Q: What does r²SCAN give for Ti3Pd4Au (Pmma)?
A: The mean Bader basin volume (Ti) is 10.6 Å³, the mean Bader basin volume (Pd) is 18.3 Å³ and the mean Bader basin volume (Au) is 18.8 Å³.

Task: estimate the r²SCAN result for Al7Ga12Mg (R-3).
Answer: mean Bader basin volume (Mg) 5.5 Å³, mean Bader basin volume (Ga) 21.0 Å³ and mean Bader basin volume (Al) 14.8 Å³

Task: estimate the r²SCAN result for Ag3Mg9La (C2/m).
Answer: mean Bader basin volume (La) 28.8 Å³, mean Bader basin volume (Mg) 12.3 Å³ and mean Bader basin volume (Ag) 47.2 Å³

Task: estimate the r2SCAN+rVV10 result for V2PdSe2S4 (C2/m).
Answer: mean Bader basin volume (Pd) 17.0 Å³, mean Bader basin volume (V) 8.6 Å³, mean Bader basin volume (Se) 23.9 Å³ and mean Bader basin volume (S) 21.0 Å³

Q: What does r2SCAN+rVV10 give for C10H12S4 (P-1)?
A: The mean Bader basin volume (C) is 9.7 Å³, the mean Bader basin volume (H) is 6.4 Å³ and the mean Bader basin volume (S) is 23.8 Å³.

Q: What does r²SCAN give for Np3PaNa4N8 (R-3m)?
A: The mean Bader basin volume (Na) is 9.1 Å³, the mean Bader basin volume (Pa) is 17.3 Å³, the mean Bader basin volume (Np) is 16.8 Å³ and the mean Bader basin volume (N) is 17.0 Å³.

Q: What does r²SCAN give for InZnBa (P63/mmc)?
A: The mean Bader basin volume (Ba) is 29.4 Å³, the mean Bader basin volume (Zn) is 27.6 Å³ and the mean Bader basin volume (In) is 36.4 Å³.

Task: estimate the r²SCAN result for Pd3Rh3Sc2 (Pmmm).
Answer: mean Bader basin volume (Sc) 9.5 Å³, mean Bader basin volume (Rh) 17.3 Å³ and mean Bader basin volume (Pd) 17.0 Å³

Task: estimate the r²SCAN result for Mn5Si3 (I4/mcm).
Answer: mean Bader basin volume (Mn) 11.5 Å³ and mean Bader basin volume (Si) 15.1 Å³

Task: estimate the r2SCAN+rVV10 result for Bi4SnIn2Ba2 (C2/m).
Answer: mean Bader basin volume (Ba) 29.7 Å³, mean Bader basin volume (In) 27.1 Å³, mean Bader basin volume (Sn) 30.3 Å³ and mean Bader basin volume (Bi) 40.9 Å³

Q: What does r²SCAN give for PtRh4Ca2B4 (Fmmm)?
A: The mean Bader basin volume (Ca) is 12.8 Å³, the mean Bader basin volume (Rh) is 17.2 Å³, the mean Bader basin volume (Pt) is 21.2 Å³ and the mean Bader basin volume (B) is 8.9 Å³.

Q: What does r²SCAN give for InScCa (P63/mmc)?
A: The mean Bader basin volume (Ca) is 15.5 Å³, the mean Bader basin volume (Sc) is 16.4 Å³ and the mean Bader basin volume (In) is 47.8 Å³.

Task: estimate the r2SCAN+rVV10 result for CdTlRbSe2 (C2/m).
Answer: mean Bader basin volume (Rb) 28.7 Å³, mean Bader basin volume (Tl) 36.4 Å³, mean Bader basin volume (Cd) 21.7 Å³ and mean Bader basin volume (Se) 37.5 Å³

Task: estimate the r²SCAN result for CuYOS (P4/nmm).
Answer: mean Bader basin volume (Y) 13.2 Å³, mean Bader basin volume (Cu) 12.4 Å³, mean Bader basin volume (O) 12.3 Å³ and mean Bader basin volume (S) 22.7 Å³

Task: estimate the r2SCAN+rVV10 result for SmAg(C2O4)(SO4)·2H2O (P21/c).
Answer: mean Bader basin volume (Ag) 21.2 Å³, mean Bader basin volume (Sm) 14.4 Å³, mean Bader basin volume (H) 1.7 Å³, mean Bader basin volume (C) 4.3 Å³, mean Bader basin volume (S) 3.4 Å³ and mean Bader basin volume (O) 14.3 Å³

Q: What does r²SCAN give for CuV2S4 (F-43m)?
A: The mean Bader basin volume (Cu) is 13.1 Å³, the mean Bader basin volume (V) is 9.3 Å³ and the mean Bader basin volume (S) is 21.9 Å³.

Task: estimate the r²SCAN result for ZnCu4Ni (C2/m).
Answer: mean Bader basin volume (Ni) 11.8 Å³, mean Bader basin volume (Cu) 11.5 Å³ and mean Bader basin volume (Zn) 11.3 Å³

Q: What does r²SCAN give for ordered Hf0.25Ti0.75Mn (P4/mmm)?
A: The mean Bader basin volume (Hf) is 16.3 Å³, the mean Bader basin volume (Ti) is 11.7 Å³ and the mean Bader basin volume (Mn) is 18.3 Å³.

Task: estimate the r²SCAN result for VFe8 (I4/mmm).
Answer: mean Bader basin volume (V) 10.2 Å³ and mean Bader basin volume (Fe) 12.0 Å³

Task: estimate the r²SCAN result for AlGa5Sc6 (Immm).
Answer: mean Bader basin volume (Sc) 12.3 Å³, mean Bader basin volume (Ga) 25.2 Å³ and mean Bader basin volume (Al) 24.7 Å³

Task: estimate the r²SCAN result for PdPt14As (Amm2).
Answer: mean Bader basin volume (Pd) 13.9 Å³, mean Bader basin volume (Pt) 15.8 Å³ and mean Bader basin volume (As) 13.6 Å³

Task: estimate the r²SCAN result for GaZnY2 (Fm-3m).
Answer: mean Bader basin volume (Y) 17.4 Å³, mean Bader basin volume (Zn) 25.7 Å³ and mean Bader basin volume (Ga) 29.9 Å³

Q: What does r²SCAN give for Pt4Ca2Ge3As (P-4m2)?
A: The mean Bader basin volume (Ca) is 13.7 Å³, the mean Bader basin volume (Pt) is 24.0 Å³, the mean Bader basin volume (Ge) is 16.2 Å³ and the mean Bader basin volume (As) is 18.3 Å³.

Task: estimate the r²SCAN result for IrMgY2 (P4/mmm).
Answer: mean Bader basin volume (Y) 17.6 Å³, mean Bader basin volume (Mg) 27.6 Å³ and mean Bader basin volume (Ir) 33.1 Å³